Computed values

perovskite compound KNbO3, pseudomorphic (001) layer, equibiaxial strain 0%, crystal symmetry R3m | r2SCAN+rVV10 (remark: not checked against measurements) | O weight at the valence band maximum (VBM) 1 | normalized projection of the CBM onto Nb atoms 0.84 | normalized projection of the CBM onto O atoms 0.15
perovskite compound CaZrO3, pseudomorphic (001) layer, equibiaxial strain +1%, crystal symmetry P21/m | r2SCAN+rVV10 (remark: not checked against measurements) | O weight at the valence band maximum (VBM) 0.96 | normalized projection of the CBM onto Zr atoms 0.86 | normalized projection of the CBM onto O atoms 0.08 | normalized projection of the CBM onto Ca atoms 0.06
(Y, Ta) co-doped CaTiO3 perovskite (1 Y and 1 Ta on Ti sites per 8 f.u.), lowest-energy config. found, stress σ = 0, s.g. P1 | r2SCAN+rVV10 (remark: not checked against measurements) | O weight at the valence band maximum (VBM) 0.89 | Y weight at the valence band maximum (VBM) 0.06 | normalized projection of the CBM onto Ti atoms 0.84 | normalized projection of the CBM onto Ta atoms 0.10
TiO2 in the anatase structure with Ti-site substitution of 1 Ce per 16 f.u., sp. gr. C2, zero external stress | r2SCAN+rVV10 (remark: not checked against measurements) | O weight at the valence band maximum (VBM) 0.95 | normalized projection of the CBM onto Ti atoms 0.88 | normalized projection of the CBM onto Ce atoms 0.10
rutile TiO2 with 1 Y for Ti and 1 V for Ti in 8 formula units, lowest arrangement found, stress-free, space group Cm | r2SCAN+rVV10 (remark: not checked against measurements; functionals give different forms of the rutile cell) | O weight at the valence band maximum (VBM) 0.98 | normalized projection of the CBM onto Ti atoms 0.48 | normalized projection of the CBM onto V atoms 0.41 | normalized projection of the CBM onto O atoms 0.09
MgO in the rock-salt structure with Be occupying 4 of the 16 Mg sites in the cell, (111) film in coherent epitaxy on NbN, one quasi-random atomic arrangement of symmetry P1 | r2SCAN+rVV10 (remark: not checked against measurements; the rock-salt cell is probably only metastable; the rock-salt cell is far from its ideal form; for one orientation of the dopants) | O weight at the valence band maximum (VBM) 0.97 | normalized projection of the CBM onto O atoms 0.57 | normalized projection of the CBM onto Mg atoms 0.35 | normalized projection of the CBM onto Be atoms 0.08
Zr-substituted perovskite BaTiO3 (1 Zr on Ti sites per 8 formula units), R3m structure at its equilibrium lattice parameters | r2SCAN+rVV10 (remark: not checked against measurements) | O weight at the valence band maximum (VBM) 0.99 | normalized projection of the CBM onto Ti atoms 0.86 | normalized projection of the CBM onto O atoms 0.10
TiO2 (anatase, 8 f.u.) with Zn on 1 of the Ti sites and F on 2 of the O sites, most stable configuration found, cell and ions fully relaxed, P-42m symmetry | r2SCAN+rVV10 (remark: not checked against measurements) | O weight at the valence band maximum (VBM) 0.86 | Zn weight at the valence band maximum (VBM) 0.08 | Ti weight at the valence band maximum (VBM) 0.05 | normalized projection of the CBM onto Ti atoms 0.98
anatase TiO2 co-doped with 2 La substituting for Ti and 2 interstitial Li per 8 formula units, most stable configuration found, cell and ions fully relaxed, P-1 symmetry | r2SCAN+rVV10 (remark: not checked against measurements; the anatase cell is partly reconstructed) | O weight at the valence band maximum (VBM) 0.98 | normalized projection of the CBM onto Ti atoms 0.96
TiO2 (rutile), coherent (001) epilayer on RuO2 substrate, SG P42/mnm | r2SCAN+rVV10 (remark: not checked against measurements) | O weight at the valence band maximum (VBM) 1 | normalized projection of the CBM onto Ti atoms 0.97
perovskite SrTiO3 with 7 Zr for Ti in 8 formula units, one quasi-random cell, stress-free, space group P-1 | r2SCAN+rVV10 (remark: not checked against measurements) | O weight at the valence band maximum (VBM) 0.96 | normalized projection of the CBM onto Ti atoms 0.67 | normalized projection of the CBM onto Zr atoms 0.23 | normalized projection of the CBM onto O atoms 0.07
anatase TiO2 with 2 Dy for Ti and 1 O vacancy in 12 formula units, lowest arrangement found, stress-free, space group P1 | r2SCAN+rVV10 (remark: not checked against measurements; the anatase cell is partly reconstructed; 4f levels left out) | O weight at the valence band maximum (VBM) 0.93 | normalized projection of the CBM onto Ti atoms 0.90 | normalized projection of the CBM onto O atoms 0.09